Computed values

amorphous InGaZnO4, O atom (neighbours Ga at 1.90 Å (which has 4 O), Zn at 2.14 Å (4 O), In at 2.18 Å (4 O), Zn at 2.22 Å (4 O); 2.51 Å from the defect) at an O vacancy (charge +2; the missing O was bonded to 1 Ga and 3 Zn; nearest metals Zn at 2.1 Å, Zn at 2.1 Å, Ga at 2.1 Å, Zn at 2.3 Å and Ga at 3.1 Å) / LAK with a full core hole on r2SCAN geometries (remark: such values missed their lab check; a learned potential made the glass) / O K-edge absorption onset shift relative to the same atom without the defect 0.13 eV / defect-induced shift of the same atom's O K-edge absorption centroid -0.42 eV
a-In–Ga–Zn–O with cation ratio In:Ga:Zn = 1:3:2, O atom (of a hydroxyl; neighbours Ga at 1.84 Å (which has 4 O), In at 2.17 Å (6 O); H at 0.997 Å; 1.0 Å from the defect) at interstitial H (charge +1; as a hydroxyl; nearest metals Zn at 2.4 Å, Ga at 2.4 Å, In at 2.7 Å, Zn at 3.1 Å and In at 3.1 Å) / LAK with a full core hole on r2SCAN geometries (remark: such values missed their lab check; a learned potential made the glass) / O K-edge absorption onset shift relative to the same atom without the defect 1.83 eV / defect-induced shift of the same atom's O K-edge absorption centroid 1.09 eV
a-In–Ga–Zn–O with cation ratio In:Ga:Zn = 10:1:1, O atom (neighbours In at 2.13 Å (which has 5 O), In at 2.16 Å (5 O), In at 2.28 Å (6 O), In at 2.42 Å (5 O); 2.72 Å from the defect) at an O vacancy (charge 0; the missing O was bonded to 4 In; nearest metals In at 1.9 Å, In at 2.1 Å, In at 2.3 Å, In at 2.3 Å and In at 3.4 Å) / LAK with a full core hole on r2SCAN geometries (remark: such values missed their lab check; a learned potential made the glass) / O K-edge absorption onset shift relative to the same atom without the defect -0.37 eV / defect-induced shift of the same atom's O K-edge absorption centroid 0.10 eV
amorphous In-Ga-Zn oxide (In:Ga:Zn = 2:1:2), O atom (neighbours Ga at 1.87 Å (which has 5 O), Zn at 1.97 Å (4 O), In at 2.23 Å (5 O), In at 2.31 Å (6 O); 2.96 Å from the defect) at an O vacancy (charge 0; the missing O was bonded to 2 In and 2 Zn; nearest metals Zn at 1.6 Å, Zn at 1.7 Å, In at 1.9 Å, In at 2.6 Å and Ga at 3.4 Å) / LAK with a full core hole on r2SCAN geometries (remark: such values missed their lab check; a learned potential made the glass) / O K-edge absorption onset shift relative to the same atom without the defect -0.28 eV / defect-induced shift of the same atom's O K-edge absorption centroid 0.20 eV
amorphous In-Ga-Zn oxide (In:Ga:Zn = 1:1:2), O atom (neighbours Ga at 1.85 Å (which has 4 O), In at 2.08 Å (5 O), In at 2.19 Å (4 O); 3.57 Å from the defect) at an O vacancy (charge 0; the missing O was bonded to 1 In, 1 Ga and 2 Zn; nearest metals Zn at 1.6 Å, In at 1.9 Å, Zn at 2.3 Å, Ga at 2.5 Å and Zn at 3.2 Å) / LAK with a full core hole on r2SCAN geometries (remark: such values missed their lab check; a learned potential made the glass; it may ionize in a larger cell; includes a lasting rearrangement of the glass) / O K-edge absorption onset shift relative to the same atom without the defect -0.67 eV / defect-induced shift of the same atom's O K-edge absorption centroid 0.02 eV
a-In–Ga–Zn–O with cation ratio In:Ga:Zn = 4:2:3, O atom (of a hydroxyl; neighbours Zn at 2.02 Å (which has 4 O), In at 2.29 Å (6 O), Zn at 2.32 Å (5 O); H at 0.970 Å; 0.97 Å from the defect) at interstitial H (charge +1; as a hydroxyl; nearest metals Zn at 2.3 Å, Zn at 2.6 Å, Zn at 2.7 Å, In at 2.8 Å and In at 2.8 Å) / LAK with a full core hole on r2SCAN geometries (remark: such values missed their lab check; a learned potential made the glass) / O K-edge absorption onset shift relative to the same atom without the defect 1.79 eV / defect-induced shift of the same atom's O K-edge absorption centroid 0.66 eV
amorphous In-Zn oxide (In:Zn = 1:3), O atom (neighbours Zn at 2.05 Å (which has 4 O), Zn at 2.05 Å (4 O), Zn at 2.13 Å (3 O), In at 2.16 Å (5 O); 1.91 Å from the defect) at an O vacancy (charge 0; the missing O was bonded to 1 In and 3 Zn; nearest metals Zn at 1.4 Å, Zn at 1.8 Å, In at 2.0 Å, Zn at 2.5 Å and Zn at 3.1 Å) / r2SCAN with a full core hole (remark: such values missed their lab check; a learned potential made the glass; the structure isn't a minimum in HSE06) / O K-edge absorption onset shift relative to the same atom without the defect -0.87 eV / defect-induced shift of the same atom's O K-edge absorption centroid -0.05 eV
a-In–Ga–Zn–O with cation ratio In:Ga:Zn = 5:1:3, O atom (neighbours Zn at 1.92 Å (which has 4 O), Ga at 1.94 Å (5 O), In at 2.19 Å (5 O), In at 2.35 Å (6 O); 3.21 Å from the defect) at an O vacancy (charge +2; the missing O was bonded to 1 Ga and 2 Zn; nearest metals Zn at 2.4 Å, Ga at 2.5 Å, Zn at 2.7 Å, Zn at 3.0 Å and Zn at 3.4 Å) / r2SCAN with half a core hole (remark: such values missed their lab check; a learned potential made the glass; includes a lasting rearrangement of the glass) / O K-edge absorption onset shift relative to the same atom without the defect -0.61 eV / defect-induced shift of the same atom's O K-edge absorption centroid 0.33 eV
a-In–Ga–Zn–O with cation ratio In:Ga:Zn = 3:1:1, O atom (neighbours Zn at 1.89 Å (which has 3 O), Zn at 1.97 Å (4 O), Zn at 2.04 Å (4 O), Zn at 2.12 Å (4 O); 3.14 Å from the defect) at an O vacancy (charge +2; the missing O was bonded to 1 In and 3 Zn; nearest metals Zn at 2.2 Å, Zn at 2.6 Å, In at 2.7 Å, Zn at 2.7 Å and Zn at 3.3 Å) / r2SCAN with a full core hole (remark: such values missed their lab check; a learned potential made the glass) / O K-edge absorption onset shift relative to the same atom without the defect -0.22 eV / defect-induced shift of the same atom's O K-edge absorption centroid 0.11 eV
amorphous indium-zinc oxide (1:1 In:Zn), O atom (of a hydroxyl; neighbours In at 2.09 Å (which has 5 O), Zn at 2.21 Å (5 O), In at 2.24 Å (6 O); H at 1.005 Å; 1.0 Å from the defect) at interstitial H (charge +1; as a hydroxyl; nearest metals In at 2.5 Å, In at 2.7 Å, In at 2.7 Å, Zn at 2.8 Å and Zn at 2.9 Å) / r2SCAN with a full core hole (remark: such values missed their lab check; a learned potential made the glass; includes a lasting rearrangement of the glass) / O K-edge absorption onset shift relative to the same atom without the defect 1.96 eV / defect-induced shift of the same atom's O K-edge absorption centroid 0.97 eV
amorphous indium-gallium oxide (1:1 In:Ga), O atom (of a hydroxyl; neighbours In at 2.17 Å (which has 5 O), In at 2.34 Å (6 O), In at 2.59 Å (7 O); H at 0.980 Å; 0.98 Å from the defect) at interstitial H (charge +1; as a hydroxyl; nearest metals In at 2.7 Å, In at 2.7 Å, In at 2.9 Å, Ga at 2.9 Å and In at 3.0 Å) / LAK with a full core hole on r2SCAN geometries (remark: such values missed their lab check; a learned potential made the glass) / O K-edge absorption onset shift relative to the same atom without the defect 2.27 eV / defect-induced shift of the same atom's O K-edge absorption centroid 0.91 eV
non-crystalline Ga₂O₃, O atom (of a hydroxyl; neighbours Ga at 1.96 Å (which has 4 O), Ga at 2.15 Å (6 O), Ga at 2.25 Å (5 O); H at 0.979 Å; 0.98 Å from the defect) at interstitial H (charge +1; as a hydroxyl; nearest metals Ga at 2.5 Å, Ga at 2.7 Å, Ga at 2.8 Å, Ga at 2.8 Å and Ga at 2.8 Å) / r2SCAN with a full core hole (remark: such values missed their lab check; a learned potential made the glass) / O K-edge absorption onset shift relative to the same atom without the defect 1.89 eV / defect-induced shift of the same atom's O K-edge absorption centroid 0.85 eV